Simulation summary

Calculations on a sheet of BiTeI (P3m1) (2 layers) with HSEsol (remark: doubtful) yield an E_vac − E_CBM of 3.9 eV. With PBEsol, we obtain for a (0001)-oriented surface of elemental thallium (P63/mmc) (11.1 Å film) (remark: doubtful: it includes the strain energy of another functional's geometry) a γ_surf of 0.4 J/m2. Measurements on Tl (phase not stated) find a mean surface energy of 0.562 J/m² (545 K, in vacuum or argon). With r2SCAN, we obtain for a slab cut parallel to the (11-20) plane of CoPdNi (about 8 Å thick, with In for the outermost Pd) a DOS near EF (about ±0.2 eV) of 0.901 states/eV per atom, a degree of spin polarisation around EF of -62.92 % and a largest on-site spin moment of 2.095 Bohr magnetons. With PBE, we obtain for rock salt manganous oxide (remark: not the ground state) a net spin moment of 2.4 Bohr magnetons per atom. With PBEsol, we obtain for a (1 0 0)-oriented surface of ordered Sn0.5Ge0.5O2 (I-4m2) (7.8 Å film) an ionization potential (IP) of 6.8 eV. With SevenNet-l3i5 (machine-learned potential), we obtain for Hf4AlGa (I422) an atomic volume of 20 Å^3/atom. With PBEsol, we obtain for arsenic replacing tellurium (As_{Te}) (next to 1 Cd and 3 Mg) in MgCdZnTe3 (P63mc) (1 in 18) a substitution energy of 1.6 eV. With r2SCAN, we obtain for a neutral single vacancy (V_{Si}) (site 2 of 3) in open-framework elemental silicon (Si24) (60-atom cell, from the pure elements) (remark: doubtful: it includes the strain energy of another functional's geometry) a formation enthalpy of 4.2 eV. Calculations on SnSi5 (P3m1) with PET-MAD-S 1.6 (machine-learned potential) yield an atomic volume of 22 Å^3/atom. With MACE-MPA-0 (machine-learned potential), we obtain for ZrTiSe2S2 (Cmmm) a bulk modulus B of 74 GPa. With PBE, we obtain for Ti substituting for Al (site 3 of 4) in InAl4Sb5 (Cm) (1 in 12) a calculated HOMO-LUMO energy gap ΔEHL of 0.000 eV. Calculations on iron replacing zinc (Fe_{Zn}) (site 2 of 5) in CdZn5O6 (P3m1) (1 in 20) with PBEsol yield a substitution energy of 1.2 eV. Calculations on an atomically thin sheet of ordered In0.5Ga0.5Se (P3m1) (2 layers) with PBE0@PBE (remark: doubtful) yield an E_vac − E_CBM of 3.8 eV. Calculations on a neutral tungsten monovacancy (V_{W}) in ε-tungsten hemicarbide (27-atom cell, W-rich) with SCAN (remark: doubtful: it includes the strain energy of another functional's geometry) yield a formation enthalpy of 1.5 eV. Calculations on a (0 1 0)-oriented surface of NbTiO4 (Cmmm) (13.6 Å film) with PBE yield a mean nearest-neighbour distance of 1.958 angstrom, a film thickness (nucleus to nucleus) of 12.96 angstrom and a min. internuclear distance of 1.820 angstrom. Calculations on a neutral gallium antisite on the platinum site (Ga_{Pt}) in BaPtZnGa (R3m) (32-atom cell) with PBEsol yield a mean radial displacement of the defect's first coordination shell (positive outward) of 0.004 angstrom and a displacement d_max of the most displaced host atom of 0.186 angstrom. With PBEsol, we obtain for Ge substituting for Ga (site 4 of 4) in InGa2N3 (P3m1) (25% Ge) a calculated HOMO-LUMO energy gap ΔEHL of 0.000 eV. Calculations on ScBiO3 (R3c) with HSE06 yield a calculated largest energy gap near the Fermi level of 4.263 eV and a calculated HOMO-LUMO energy gap ΔEHL of 4.263 eV. With r2SCAN, we obtain for ordered InAs0.75P0.25 (P-43m) an atomic volume of 28 Å^3/atom. Calculations on a neutral Sb-on-Ga antisite in InGa3Sb4 (P-43m) (32-atom cell) with r2SCAN yield a mean radial displacement of the defect's first coordination shell (positive outward) of 0.264 angstrom and a displacement d_max of the most displaced host atom of 0.269 angstrom. With PBE+D3(BJ), we obtain for PdTa2S4TeSe (Cm) a mean separation ⟨d⟩ between selenium and its 3 closest neighbors of 2.552 angstrom and a mean separation ⟨d⟩ between tellurium and its 3 closest neighbors of 2.910 angstrom. Calculations on the (001) surface of Pt2Mo-type VNi2 (Immm) (3.8 Å film) with PET-OMat-S (machine-learned potential) yield a γ_surf of 2.6 J/m2. Calculations on SrZn4Cu (Cmmm) with PET-OMAD-S (machine-learned potential) yield a shear sound speed (polycrystalline) of 2.312 km/s and a Debye temperature ΘD from the average sound velocity of 296.8 K. With LDA (VWN), we obtain for Li2Au3Sn (C2/m) a DOS near EF (about ±0.2 eV) of 0.279 states/eV per atom. Calculations on Ga substituting for Si in HfNi2Si2 (I4/mmm) (under -1.6% of biaxial strain in the (001) plane, 25% Ga) with AM05 yield a DOS near EF (about ±0.4 eV) of 0.626 states/eV per atom. Calculations on an atomically thin sheet of Sn4SSe2Te (Pm) (2 layers) with rev-vdW-DF2 yield a mean nearest-neighbour distance of 2.761 angstrom, a vertical distance between the top and bottom atoms of 20.50 angstrom and a mean interlayer distance of 11.64 angstrom. Calculations on a (0 1 0)-oriented surface of GaAlS3 (Cc) (9.6 Å film) with r2SCAN yield an E_vac − E_CBM of 4.2 eV. With HSE06@PBE, we obtain for a (0 1 0)-oriented surface of MgZn2S3 (Cm) (17.2 Å film) a calculated smallest direct gap of 3.858 eV. With MACE-MPA-0+D3(BJ) (machine-learned potential), we obtain for Sn3ZnO4 (Amm2) an atomic volume of 18 Å^3/atom. Calculations on a (0001)-oriented surface of alpha-zirconium (10.2 Å film) with PBE yield a γ_surf of 1.6 J/m2. Measurements on Zr (α (hcp), P63/mmc) find a mean surface energy of 1.9 J/m². With LDA, we obtain for a neutral aluminum monovacancy (V_{Al}) (site 1 of 3) in ordered Ga0.5Al1.5O3 (R3) (40-atom cell) a cell spin magnetic moment of 3 Bohr magnetons and a largest on-site spin moment of 0.368 Bohr magnetons. Calculations on a neutral Mg vacancy (4-fold site) in Mg2AsI (R3m) (28-atom cell) with HSEsol yield a largest on-site spin moment of 0.453 Bohr magnetons.